First-principles data

| compound | case | functional | remark | W 4f7/2 core-level binding energy relative to E_F (calibrated against one experimental peak) [eV] | E_B(W 4f7/2) − E_B(substrate W 4f7/2) [eV] |
|---|---|---|---|---|---|
| clean W(110) | surface W atom (bonded to 10 W, and to Ti of the adsorbate; level with the adsorbate-free surface's top heavy atom; one of 2 alike) beside the adsorbed product of the step Ti(NMe2)3* → Ti(NMe2)2* + NMe2* (earlier: Ti(NMe2)4 dissociates at its bond to NMe2), adsorption density 0.88 nm⁻² | RPBE ΔSCF on r²SCAN+rVV10 geometries | its lab check passed, but had no case like this; the product may have lower forms | 30.83 | -0.56 |